We ran PBE+D3(BJ) on trigonal ordered Ga0.625Al0.375Se [P3m1, #156] (+1.12% shear deformation between [1-100] and [0001]) and found that its average nearest-neighbor distance is 2.468 Å, its minimum distance from Al to its nearest neighbors is 2.457 Å and its d_max from Al to its first coordination shell is 2.496 Å.
When a freestanding sheet of VOCl (vanadium(III) oxychloride) (biaxial in-plane strain ε = -1%) is calculated with DFT-r2SCAN, the average nearest-neighbor distance is 2.094 Å, the z_max − z_min of the atomic positions is 5.290 Å, the minimum distance from V to its nearest neighbors is 1.957 Å and the d_max from V to its first coordination shell is 2.370 Å.
We ran DFT-r2SCAN on a freestanding sheet of NbS2Cl2 (using the NbS2Br2 cell parameters) and found that its average nearest-neighbor distance is 2.349 Å, its z_max − z_min of the atomic positions is 4.018 Å and its average Cl-site bond length (2 nearest neighbors) is 2.653 Å.
We ran DFT (LDA) on monoclinic Hg6S2SeTe3 [Cm, #8] (biaxially strained by +2% in the (001) plane, cell otherwise fixed) and found that its average nearest-neighbor distance is 2.649 Å, its minimum distance from Se to its nearest neighbors is 2.665 Å and its d_max from Se to its first coordination shell is 2.723 Å.
We ran DFT-PBE on rock-salt sodium hydride (biaxially strained by +2% in the (001) plane, cell otherwise fixed) and found that its average nearest-neighbor distance is 2.419 Å, its minimum distance from Na to its nearest neighbors is 2.419 Å and its d_max from Na to its first coordination shell is 2.467 Å.
We ran DFT-PBE on tetragonal magnesium lutetium oxide (MgLu2O4) [I4/mmm, #139] (remark: doubtful) and found that its average nearest-neighbor distance is 1.995 Å.
When rhombohedral lanthanum nickel silicide (LaNi2Si) [R-3m, #166] (+3.38% shear deformation between [0001] and [11-20]) is calculated with DFT-r2SCAN, the average nearest-neighbor distance is 2.505 Å, the minimum distance from Si to its nearest neighbors is 2.345 Å and the d_max from Si to its first coordination shell is 2.355 Å.
When tetragonal intermetallic YMnBi2 [I4/mmm, #139] (biaxially strained by +4.5% in the (100) plane, cell otherwise fixed) is calculated with DFT-PBE, the average nearest-neighbor distance is 3.112 Å, the minimum distance from Mn to its nearest neighbors is 2.945 Å and the d_max from Mn to its first coordination shell is 3.710 Å.